Compound  Space group  Method  Result
Cu4MnFe3In8O20  Pmm2  r2SCAN+U  density 6.24 g/cm³; energy above competing phases 11 meV/atom
In2 Mg1 N4 Sr2  #11  r²SCAN  density 5.45 g/cm³; energy above competing phases 73 meV/atom; cohesive energy 3.81 eV/atom; states at Fermi level 0.03 per eV per atom
Fe1 In2 Mn1 O6  #157  r2SCAN+U  density 6.19 g/cm³; energy above competing phases 11 meV/atom
Ge4Te  Cmcm  r2SCAN+rVV10  density 5.41 g/cm³; energy above competing phases 33 meV/atom; cohesive energy 3.74 eV/atom; states at Fermi level 0.08 per eV per atom
C1 N2 Ti1  #166  r²SCAN  density 3.49 g/cm³; energy above competing phases 461 meV/atom; cohesive energy 6.01 eV/atom; states at Fermi level 0.18 per eV per atom
TiV6Ga  F4132  r²SCAN  density 6.27 g/cm³; energy above competing phases 71 meV/atom; cohesive energy 4.53 eV/atom; states at Fermi level 1.06 per eV per atom
Ge3Si  P3m1  r²SCAN  density 4.64 g/cm³; energy above competing phases 25 meV/atom; cohesive energy 4.05 eV/atom
Ca2 Na2 Nb6 O36 Te3 W3  #164  r²SCAN  density 5.23 g/cm³; energy above competing phases 99 meV/atom; cohesive energy 5.70 eV/atom
CoGaSe3  C2/c  r2SCAN+rVV10  density 4.63 g/cm³; energy above competing phases 80 meV/atom; cohesive energy 3.67 eV/atom
Bi2 Sb1 Te6 Y1  #12  r2SCAN+rVV10  density 6.71 g/cm³; energy above competing phases 13 meV/atom; cohesive energy 3.30 eV/atom
Ir1 N2 O7  #136  r2SCAN+rVV10  density 3.88 g/cm³; energy above competing phases 317 meV/atom; cohesive energy 3.84 eV/atom; states at Fermi level 0.19 per eV per atom
As1 O4 Sc1  #88  r²SCAN  density 4.93 g/cm³; energy above competing phases 10 meV/atom; cohesive energy 5.51 eV/atom
Au1 Ga1 O4 Zr1  #12  r2SCAN+rVV10  density 7.12 g/cm³; energy above competing phases 129 meV/atom; cohesive energy 5.75 eV/atom
Au5 Cs4 Rb1  #63  r²SCAN  density 6.77 g/cm³; energy above competing phases 1 meV/atom; cohesive energy 2.41 eV/atom
Cr2 Mn1 Te6 V1  #148  r²SCAN  density 6.23 g/cm³; energy above competing phases 26 meV/atom; cohesive energy 3.34 eV/atom; states at Fermi level 0.38 per eV per atom
Nb2CoPd9  I4/mmm  r²SCAN  density 11.12 g/cm³; energy above competing phases 42 meV/atom; cohesive energy 4.84 eV/atom; states at Fermi level 0.43 per eV per atom